DFT results

formula & space group & theory & result \\
\hline
orthorhombic NiLuGe$_{2}$ & Immm, orthorhombic & r²SCAN & 4s orbital population per Ge atom (occupied states) 1.4; DOS-weighted average of E − E$_{F}$ over occupied Ge 4s states -9.17 eV; 4p orbital population per Ge atom (occupied states) 2.9; DOS-weighted average of E − E$_{F}$ over occupied Ge 4p states -3.71 eV \\
tetragonal Pd$_{6}$CrTe & P4/mmm, tetragonal & r²SCAN & 5p orbital population per Te atom (occupied states) 3.8; DOS-weighted average of E − E$_{F}$ over occupied Te 5p states -5.33 eV \\
monoclinic BiP$_{4}$O$_{12}$ & C2/c, monoclinic & r²SCAN & bulk modulus B 42 GPa \\
rhombohedral Sn$_{21}$O$_{20}$H$_{14}$Cl$_{16}$ & R32, rhombohedral & r2SCAN shifted to the HSE06 gap & long-wavelength refractive index 2.11; electronic contribution to the dielectric constant 4.44; n at 589 nm 2.20; birefringence Δn at long wavelengths 0.109; birefringence at 589 nm 0.133; constringence 17 \\
LiBeBO3 & P-1 & HSE06 & theoretical band gap 8.2 eV \\
trigonal NiCoTi & P$\bar{3}$m1, trigonal & r²SCAN & shortest Ti–Co distance 2.43 Å; first-neighbor distance r(Ni–Ni) 2.49 Å \\
cubic InIr$_{3}$B & Pm$\bar{3}$m, cubic & r²SCAN & reflectance trough wavelength 630 nm; reflectivity at the dip 49 % \\
orthorhombic InFe$_{2}$Y & Pmma, orthorhombic & r²SCAN & D(E$_{F}$) 0.61 per eV per atom \\
Ru2NbSi & P4/mmm & r²SCAN & reflectivity at 450 nm 50 %; reflectivity at 550 nm 52 %; reflectivity at 633 nm 52 %; reflectivity at 650 nm 51 % \\
trigonal Zr$_{4}$CNS$_{2}$ & P$\bar{3}$m1, trigonal & r²SCAN & electric field gradient V$_{zz}$ at S 2.92 ×10²¹ V/m²; (V$_{xx}$ − V$_{yy}$)/V$_{zz}$ at the S site 0.00; S quadrupolar coupling constant C$_{Q}$ (absolute value) 4.90 MHz; maximum sulfur nuclear quadrupole resonance (NQR) frequency 2.45 MHz \\
BaPd2SnBi & P21/m & r2SCAN+rVV10 & ε$_{2}$^inter(3 eV) 7.9; ε$_{2}$^inter(5 eV) 7.2 \\
orthorhombic Zr$_{3}$GeB & Cmcm, orthorhombic & r²SCAN & average Bader charge of Zr 1.34 e; average Bader charge of Ge -1.85 e; average Bader charge of B -2.19 e \\
tetragonal Ga$_{2}$CuPd & P4/mmm, tetragonal & r²SCAN & CIELAB lightness L* 86; a* 0.00; CIE 1976 b* coordinate 4; chroma C* 4 \\
orthorhombic Zn$_{4}$PtRhLa$_{2}$ & Amm2, orthorhombic & r²SCAN & average Bader volume of La 22.1 Å³; average Bader volume of Rh 21.4 Å³; average Bader volume of Pt 24.0 Å³; average Bader volume of Zn 17.5 Å³ \\
tetragonal PtRhNiNb & I$\bar{4}$m2, tetragonal & r²SCAN & ε$_{2}$^inter(3 eV) 36; ε$_{2}$^inter(5 eV) 8.8 \\
tetragonal La$_{5}$Si$_{2}$As & I4/mcm, tetragonal & r²SCAN & product of resistivity and electron mean free path along the least favourable axis 39.2 ×10⁻¹⁶ Ω m²; charge-current spin polarization P$_{j}$ 27 % \\
trigonal MnSrCs$_{2}$Br$_{6}$ & P$\bar{3}$m1, trigonal & r2SCAN+U+rVV10 shifted to the HSE06 gap & direct-transition absorption onset at α = 1 × 10⁴ cm⁻¹ 5.19 eV; theoretical absorption onset energy minus bandgap 0.58 eV; direct-transition absorption onset at α = 10 × 10⁴ cm⁻¹ 5.63 eV; optical absorption coefficient for vertical transitions at a wavelength of 589 nm 0.00 per μm; limiting efficiency of a 0.5-micrometre-thick solar cell based on the direct absorption spectrum 0.0 % \\
cubic BaF$_{2}$ & - & r²SCAN & electron effective mass 0.51 m_e \\
trigonal Rb$_{3}$CmV$_{2}$O$_{8}$ & P$\bar{3}$m1, trigonal & HSE06 & theoretical minimum direct band gap 4.79 eV; theoretical band gap in the presence of spin-orbit coupling 4.08 eV \\
tetragonal AlGa$_{2}$Ti$_{5}$ & I4/mmm, tetragonal & r²SCAN & D(E$_{F}$) 1.04 per eV per atom \\
orthorhombic SnGa$_{2}$Au$_{3}$ & Pmma, orthorhombic & r²SCAN & ε$_{2}$^inter(0.5 eV) 105; ε$_{2}$^inter(0.75 eV) 74; ε$_{2}$^inter(1 eV) 46; ε$_{2}$^inter(1.25 eV) 37; ε$_{2}$^inter(1.5 eV) 27; ε$_{2}$^inter(2 eV) 22 \\
monoclinic Ir$_{4}$Zr$_{7}$La$_{3}$ & C2/m, monoclinic & r²SCAN & mean atomic volume 23 Å³ per atom \\
monoclinic Ag$_{3}$Pt$_{4}$ & Cm, monoclinic & r²SCAN & volume-specific absorption cross-section σ$_{abs}$/V of a small sphere in H₂O (400–700 nm) 15 μm²/μm³; volume-specific absorption cross-section σ$_{abs}$/V of a small sphere in H₂O (700–1350 nm) 3.1 μm²/μm³ \\
orthorhombic Rh$_{3}$YSi$_{2}$ & Imma, orthorhombic & r²SCAN & Y 4d contribution to N(E$_{F}$) in states per eV per Y atom 0.23; Rh 4d contribution to N(E$_{F}$) in states per eV per Rh atom 0.13; Si 3p contribution to N(E$_{F}$) in states per eV per Si atom 0.10 \\